Simulation summary

orthorhombic CGeSi2 (space group Pmc2_1), neutral Si vacancy defect (site 3 of 4), 32-site supercell, all Δμ = 0 relative to the elemental phases by DFT-PBEsol -> formation energy 1.11 eV
rhombohedral CuPt2Sc4Zn (space group R-3m), (11-20) face, 11.5 Å slab by HISS -> work function 3.77 eV
PbAl2ZrO6 (space group P-3m1), (10-10) surface, 11.9 Å film by r²SCAN+rVV10 -> ionization energy 5.06 eV
monoclinic C7MoTa6 (space group C2/m), Sc substituting for Ta (site 1 of 3), site fraction 1/18 by DFT-r2SCAN -> substitution energy -1.09 eV
CsKPtTe2 (space group Imm2) by DFT-r2SCAN -> volume 36.2 Å³ per atom
monoclinic Al2Mg2Zn3 (space group C2/m), (110) face, 11.1 Å slab by WC -> calculated band gap 0.00 eV
rhombohedral Co6Nb5Ta2 (space group R-3m), (10-11) face, 4.2 Å slab by DFT-PBEsol -> density of states within about 0.2 eV of the Fermi level 1.321 states/eV per atom, spin polarisation near the Fermi level -5.87 %, largest spin moment on one atom 0.651 μB
monoclinic Pb5S2Se4Sn (space group P2/m) by DFT-PBEsol -> volume 27.1 Å³ per atom